Simulation summary

Calculations on the etch step (*Ge)(*GeH)2GeH + HCl(g) → (*Ge)(*GeH)2GeCl + H2(g) (HCl replacing H) on (110)-oriented germanium in which every top surface atom carries one H atom (in-plane cell area of 1.36 nm²) with r2SCAN+rVV10 (remark: this method missed its lab check on barriers; a state may be no true minimum) yield a reverse barrier (from the adsorbed products) of 1.90 eV. With transition-state theory on HSE06-D3(BJ)//r2SCAN+rVV10, we obtain for the reaction O-H* + MoO2Cl2 → O-MoO2Cl* + HCl at a full inhibitor layer of ethanol (bound by EtOH + OH* → C2H5O* + H2O; 3.4 per nm²), less one molecule per cell, on amorphous WO3 with 4.1 OH per nm² (a model of tungsten's native oxide) (1.46 nm² cell, gas at 10 Pa) (remark: not checked against measurements; from a constrained structure, not a true saddle; one patch of a glass that a learned potential made; with estimated vibrations) a Arrhenius activation energy of the reaction from the adsorbed state (400 °C) of 0.89 eV, a log10 of the rate constant of the reaction from the adsorbed state in s⁻¹ (400 °C) of 6.6, a log10 of the reverse rate constant in s⁻¹ (400 °C) of 8.2 and a log10 of the reaction probability per collision (400 °C) of -5.2.